First-principles data

Calculations on the reaction Sc-O + H2O → Sc-OH + H-O of one molecule with one Sc-O bond in amorphous Sc2O3 (at one 2.02 Å bond picked for a low transition state, with the attacked Sc bonded to 6 O, and the leaving O to 3 Sc at angles of 98° and 123° to the bond) with r2SCAN+rVV10 (remark: not checked against measurements; a learned potential made the glass; other bonds change too; the search is unsure in glasses with a metal) yield an initial-state energy (molecule next to the bond) referenced to the free gas and the bare glass of -0.19 eV.

With r2SCAN+rVV10//rev-vdW-DF2, we obtain for the reaction Ti(N(CH3)2)* + H* → Ti* + HN(CH3)2* on Si-terminated C54-TiSi2(111) (remark: this method puts whole depositions too far uphill) a reaction energy for separately adsorbed reactants and products of 0.62 eV.